PtRh2 in #139, (110) surface plane, 9.5-Å-thick slab
functional: HSE12
remark: doubtful: it includes the strain energy of another functional's geometry
γ_surf: 2.5 J/m^2

Al3Cu2PtZr3 in #189, (10-10) surface plane, 22.7-Å-thick slab
functional: GAM
remark: doubtful: it includes the strain energy of another functional's geometry
γ_surf: 2.5 J/m^2

GaCoMnNb in #216, (110) surface plane, 4.2-Å-thick slab
functional: DFT (r2SCAN)
remark: doubtful: it includes the strain energy of another functional's geometry
γ_surf: 1.8 J/m^2

Ir2BaB2 in #139, (101) surface plane, 3.7-Å-thick slab
functional: DFT (PBEsol)
γ_surf: 1.6 J/m^2

Rh2Ta in #62, (001) surface plane, 8.2-Å-thick slab
functional: r2SCAN+SOC
remark: doubtful: it includes the strain energy of another functional's geometry
γ_surf: 2.4 J/m^2

HfZrAs2S2 in Imm2, (100) surface, 7.1 Å film
functional: HISS
remark: doubtful: it includes the strain energy of another functional's geometry
γ_surf: 1.5 J/m^2

ZnSr2GeN in #11, (010) surface plane, 7.5-Å-thick slab
functional: DFT (r2SCAN)
γ_surf: 1.0 J/m^2

Ir2BaAs2 in #139, (100) surface plane, 4.0-Å-thick slab
functional: DFT (r2SCAN)
γ_surf: 0.9 J/m^2

MgTiIrPt in I-4m2, (100) surface, 8.3 Å film
functional: r2SCAN+SOC
remark: doubtful: it includes the strain energy of another functional's geometry
γ_surf: 2.1 J/m^2

Sn2Si3C2Ge3 in #119, (100) surface plane, 3.7-Å-thick slab
functional: vdW-DF3-opt1
remark: doubtful: it includes the strain energy of another functional's geometry
γ_surf: 0.9 J/m^2

tetragonal YC2 in I4/mmm, (001) surface, 6.1 Å film
functional: DFT (r2SCAN)
γ_surf: 1.1 J/m^2

SnPtRhSc in #119, (100) surface plane, 8.4-Å-thick slab
functional: r2SCAN+D3(BJ)
γ_surf: 1.8 J/m^2

AgMgSr in #129, (100) surface plane, 6.8-Å-thick slab
functional: hybrid DFT (HSE06)
remark: doubtful: it includes the strain energy of another functional's geometry
γ_surf: 0.6 J/m^2

RuTaHf2 in #123, (110) surface plane, 9.1-Å-thick slab
functional: hybrid DFT (HSE06)
remark: doubtful: it includes the strain energy of another functional's geometry
γ_surf: 2.2 J/m^2

RhSc3 in #62, (010) surface plane, 8.4-Å-thick slab
functional: hybrid DFT (HSE06)
remark: doubtful: it includes the strain energy of another functional's geometry
γ_surf: 1.4 J/m^2

Ga3Ni2Mn in #123, (110) surface plane, 5.8-Å-thick slab
functional: DFT (PBEsol)
γ_surf: 1.5 J/m^2

HfCu2S2Se in #12, (100) surface plane, 9.2-Å-thick slab
functional: WC
remark: doubtful: it includes the strain energy of another functional's geometry
γ_surf: 0.3 J/m^2

IrNb4Ti4 in #139, (110) surface plane, 13.6-Å-thick slab
functional: SevenNet-l3i5 (machine-learned potential)
γ_surf: 1.7 J/m^2

orthorhombic platinum monogermanide, (110) surface plane, 4.7-Å-thick slab
functional: r2SCAN+SOC
remark: doubtful: it includes the strain energy of another functional's geometry
γ_surf: 1.2 J/m^2

CuAu-type IrNb, (101) surface plane, 11.4-Å-thick slab
functional: r2SCAN+SOC
remark: doubtful: it includes the strain energy of another functional's geometry
γ_surf: 2.3 J/m^2

WTa3C3 in #160, (11-20) surface plane, 4.6-Å-thick slab
functional: vdW-DF-C09
remark: doubtful: it includes the strain energy of another functional's geometry
γ_surf: 3.8 J/m^2

ZrAg2Cl6 in #148, (0001) surface plane, 17.5-Å-thick slab
functional: DFT (r2SCAN)
γ_surf: 0.0 J/m^2

PdNi3B2 in Fmm2, (110) surface, 7.5 Å film
functional: PET-OMat-S (machine-learned potential)
remark: doubtful: the cells may differ in a second way, such as a distortion that only some of them made, so their differences needn't come from the stated change
γ_surf: 1.7 J/m^2

NaIBr3 in P-1, (100) surface, 11.1 Å film
functional: DFT (PBEsol)
γ_surf: 0.1 J/m^2